Simulation summary

transition-state theory on optB88-vdW//r2SCAN+rVV10 predicts that the reaction Ru(tmm)(CO)3 → Ru(tmm)(CO)2* + CO* (Ru(tmm)(CO)3 = tricarbonyl(trimethylenemethane)ruthenium) at a full inhibitor layer of butyltrihydroxysilane (bound by Si(nBu)(OH)3 → SiC4H11O3* + ½ H2; 5.4 per nm²) on bare Cu(111) (1.48 nm² cell, gas at 10 Pa) (remark: not checked against measurements; a surface atom is drawn up, over an unknown barrier; from a constrained structure, not a true saddle; its electronic state is in doubt; the final products' energy is unknown; the reference layer relaxed to a lower form; with estimated vibrations) has a log10 of the site-normalized net reaction rate in s⁻¹ at 150 °C, with competing channels neglected of -38.4, a log10 of the site-normalized net reaction rate in s⁻¹ at 250 °C, with competing channels neglected of -31.3 and a log10 of the site-normalized net reaction rate in s⁻¹ at 350 °C, with competing channels neglected of -26.4.

transition-state theory on rev-vdW-DF2//r2SCAN+rVV10 predicts that the reaction MoF6 → MoF5* + F* at a full inhibitor layer of acetylacetone (enol) (bound by Hacac → C5H7O2* + ½ H2; 3.3 per nm²) on bare molybdenum(110) (in-plane cell area 1.54 nm², pressure of the gas 10 Pa) (remark: not checked against measurements; a product has no bond to the surface, and might desorb; each molecule is taken to wait as the bound ion; the adsorbed precursor is ionized, so this holds only at about one per cell; the product can fall back, so it assumes a further step that takes 1 s; with estimated vibrations) has a log10 of the site-normalized net reaction rate in s⁻¹ at 250 °C, with competing channels neglected of -6.4, a log10 of the site-normalized net reaction rate in s⁻¹ at 400 °C, with competing channels neglected of -4.5 and a log10 of the site-normalized net reaction rate in s⁻¹ at 550 °C, with competing channels neglected of -5.7.

transition-state theory on rev-vdW-DF2//r2SCAN+rVV10 gives the reaction Hf(NMe2)4 → C8H23HfN4* + H* (by C-H scission; Hf(NMe2)4 = tetrakis(dimethylamido)hafnium) at a full inhibitor layer of butanethiol (bound by BuSH → C4H9S* + ½ H2; 6.1 per nm²), less one molecule per cell, on bare W(110) (1.48 nm² cell, gas at 10 Pa) (remark: not checked against measurements; a higher saddle may lie on the way; a product has no bond to the surface, and might desorb; an unconfirmed saddle; the reference layer relaxed to a lower form; with estimated vibrations) a log10 of the site-normalized net reaction rate in s⁻¹ at 150 °C, with competing channels neglected of -35.4, a log10 of the site-normalized net reaction rate in s⁻¹ at 250 °C, with competing channels neglected of -30.0 and a log10 of the site-normalized net reaction rate in s⁻¹ at 350 °C, with competing channels neglected of -26.2.

transition-state theory on optB88-vdW//r2SCAN+rVV10 predicts that the reaction MoF6 → MoF5* + F* on monoclinic HfO2(001) (aminated, bridging NH2: 3.8 nm⁻², bridging OH: 3.8 nm⁻²) (in-plane cell area 1.06 nm², pressure of the gas 10 Pa) (remark: r2SCAN+rVV10 missed its lab check on sticking probabilities; includes a surface proton's move; other bonds change too; the product can fall back, so it assumes a further step that takes 1 s; the slab has a lower form) has a log10 of the site-normalized net reaction rate in s⁻¹ at 150 °C, with competing channels neglected of 4.2, a log10 of the site-normalized net reaction rate in s⁻¹ at 250 °C, with competing channels neglected of 4.0, a log10 of the site-normalized net reaction rate in s⁻¹ at 350 °C, with competing channels neglected of 1.7 and a log10 of the site-normalized net reaction rate in s⁻¹ at 450 °C, with competing channels neglected of -0.2.